yttrium niobium oxide (YNbO4) (P2/c), (001) facet, 7.9 Å film; DFT (PBEsol); EA 3.64 eV
zinc iodide (ZnI2), 2D form; DFT (PBEsol); EA 3.19 eV
Cs2SnCl6 (Fm-3m), (111) surface, 11.5 Å film; DFT-LDA; EA 4.37 eV
BrSbSr (Fdd2), (100) facet, 3.7 Å film; DFT (PBEsol) (remark: doubtful: the cells may differ in a second way, such as a distortion that only some of them made, so their differences needn't come from the stated change); EA 3.00 eV
alpha-PbO2-type GeO2 (Pbcn), (010) surface, 5.4 Å film; DFT (PBEsol); EA 6.24 eV
rhombohedral Al4C3 (R-3m), (11-20) facet, 6.7 Å film; DFT (PBE); EA 3.21 eV
GeSi3 (Pmn21), (110) facet, 10.4 Å film, hydrogen-capped; r2SCAN meta-GGA; EA 3.50 eV
IPPt (P3m1), 2D form, 1 layer; DFT-LDA (remark: doubtful); EA 3.87 eV
GeS2 (P3221), (10-10) facet, 11.5 Å film; DFT-LDA; EA 4.52 eV
anatase HfO2, (110) facet, 7.0 Å film; DFT (PBEsol); EA 2.51 eV; vs measured: HfO2 (phase not stated): electron affinity = 2.5 eV
mercury selenide (HgSe), slab model of the (110) surface, about 9 Å thick, with S for the outermost Se; WC; EA 4.94 eV
Al2AsInSb2 (Cm), (010) facet, 6.6 Å film; DFT (PBE); EA 4.66 eV
GeSi (Cm), (010) facet, 7.9 Å film, hydrogen-capped; PBE0@PBE; EA 2.82 eV
HgMgSeTe (R3m), (11-20) facet, 11.2 Å film; r2SCAN+D4; EA 4.09 eV
GeO4Sn (P21/c), (001) facet, 10.2 Å film; DFT (PBE) (remark: doubtful: this method may have relaxed the cell to another structure than the given one); EA 6.37 eV
SSeW (P-3m1), 2D form, 4 layers; DFT-LDA; EA 3.88 eV
PtS2Se2Sn (Pm), 2D form, 3 layers; HSE06@PBE (remark: doubtful); EA 5.23 eV
gallium aluminum arsenide (GaAlAs2) (P3m1), (11-20) facet, 10.0 Å film; r2SCAN meta-GGA; EA 3.93 eV
tungsten molybdenum sulfide (WMoS4) (C2/m), 2D form, 1 layer; PBE+D3(BJ); EA 3.98 eV
AlAsBBi (R3m), (11-20) facet, 7.9 Å film; PBE+D4; EA 4.17 eV
AgF2H (R-3m), (10-10) facet, 8.9 Å film; r2SCAN meta-GGA; EA 5.45 eV
lithium copper chloride (LiCuCl2) (P3m1), (11-20) facet, 7.8 Å film; r2SCAN meta-GGA; EA 2.68 eV
GeS2Sb2Te2 (R3m), 2D form, 2 layers; r2SCAN meta-GGA; EA 4.86 eV
Ga2S2Se (Cc), (010) facet, 6.6 Å film; HSE06@PBE; EA 3.57 eV